Simulation summary

When a neutral Hf-on-Nb antisite (site 1 of 3) in HfZr2Nb3N6 (space group Pm) (24-atom cell) is calculated with GGA-PBEsol, the density of states within about 0.4 eV of the Fermi level is 0.320 states/eV per atom.
When monoclinic HfZrV₂S₈ (space group No. 12) is calculated with PBE+D3(BJ), the density of states within about 0.4 eV of the Fermi level is 0.490 states/eV per atom, the spin polarisation near the Fermi level is 68.47 %, the largest spin moment on one atom is 1.014 μB and the energy of mixing from HfVS4 and ZrVS4 in the P2/m structure is 0.215 meV/atom.
We ran GGA-PBEsol on tin incorporated on the titanium sublattice in trigonal Ti₂CrN₃ (space group No. 164) (1 in 8) and found that its density of states within about 0.4 eV of the Fermi level is 0.434 states/eV per atom, its spin polarisation near the Fermi level is -4.41 %, its net spin moment of the cell is 6.68 μB and its largest spin moment on one atom is 2.004 μB.
When a neutral V vacancy in VGe3 (space group Pm-3n) (32-atom cell) is calculated with GGA-PBEsol, the density of states within about 0.4 eV of the Fermi level is 0.662 states/eV per atom, the spin polarisation near the Fermi level is -6.85 %, the net spin moment of the cell is 11.88 μB and the largest spin moment on one atom is 1.455 μB.
When a freestanding sheet of SnMoS₄ is calculated with GGA-PBEsol, the density of states within about 0.4 eV of the Fermi level is 0.369 states/eV per atom.
When a neutral strontium monovacancy in cubic SrCrO₃ (40-atom cell) is calculated with r²SCAN (remark: doubtful), the density of states within about 0.4 eV of the Fermi level is 0.461 states/eV per atom.
When As substituting for Te (site 2 of 3) in PtSTe (space group Cm) (1 in 12) is calculated with r²SCAN, the density of states within about 0.4 eV of the Fermi level is 0.223 states/eV per atom.
When boron incorporated on the phosphorus sublattice (next to 2 Mo and 4 Ta) in orthorhombic TaWMo₂P₄ (space group No. 25) (12.5% B) is calculated with DFT-LDA, the density of states within about 0.4 eV of the Fermi level is 0.372 states/eV per atom.
We ran r²SCAN on a neutral tin-on-platinum antisite defect in fluorite-type PtSn₂ (space group No. 225) (24-atom cell) (remark: doubtful) and found that its density of states within about 0.4 eV of the Fermi level is 0.422 states/eV per atom.
We ran optB88-vdW on monoclinic WMoTe₄ (space group No. 11) and found that its density of states within about 0.4 eV of the Fermi level is 0.317 states/eV per atom.
When a neutral tin monovacancy (4-fold site) in rhombohedral Sn₂SiC (space group No. 160) (28-atom cell) is calculated with GGA-PBE, the density of states within about 0.4 eV of the Fermi level is 0.194 states/eV per atom.
When copper incorporated on the manganese sublattice in tetragonal MnPtSb (space group No. 131) (25% Cu) is calculated with WC, the density of states within about 0.4 eV of the Fermi level is 0.495 states/eV per atom, the spin polarisation near the Fermi level is -15.24 %, the net spin moment of the cell is 13.29 μB and the largest spin moment on one atom is 4.003 μB.
When Cu substituting for Co (site 1 of 2) in IrCo2NiAl4 (space group Pmmm) (25% Cu) is calculated with DFT-LDA, the density of states within about 0.4 eV of the Fermi level is 0.454 states/eV per atom, the net spin moment of the cell is 0.000 μB and the largest spin moment on one atom is 0.001 μB.
When rhombohedral RhCo (space group No. 166) is calculated with r²SCAN, the density of states within about 0.4 eV of the Fermi level is 1.045 states/eV per atom, the spin polarisation near the Fermi level is -58.17 % and the largest spin moment on one atom is 2.143 μB.
We ran GGA-PBEsol on La substituting for Ba in Ba2FeNbO6 (space group P4/mmm) (12.5% La) (remark: not the ground state) and found that its density of states within about 0.4 eV of the Fermi level is 0.231 states/eV per atom, its spin polarisation near the Fermi level is -42.60 %, its net spin moment of the cell is 16.17 μB and its largest spin moment on one atom is 3.251 μB.
When a neutral titanium monovacancy (site 2 of 3) in rhombohedral Ti₅C₂N₃ (space group No. 166) (40-atom cell) is calculated with GGA-PBE, the density of states within about 0.4 eV of the Fermi level is 0.266 states/eV per atom.